{"compound": "monoclinic Cs2Zn2Te5", "space_group": "C2/m, monoclinic", "system": "element: Te", "method": "DFT-r2SCAN", "mean screening shift of Te 3d5/2 [eV]": 0.80}